1. interstitial H near the interface of SiO2 on the polar faces of 4H-SiC, 4.7 Å into the 4H-SiC from interface 2, the C face, (000-1), of 4H-SiC against SiO2, bonded to 1 C + 1 Si at charge +1, bonded to 3 Si at charge -1: TASK (remark: one site in one model; shallow levels aren't counted) stable charge state at the VBM of 4H-SiC 1 e, equilibrium charge state at E$_F$ = E$_C$ in 4H-SiC -1 e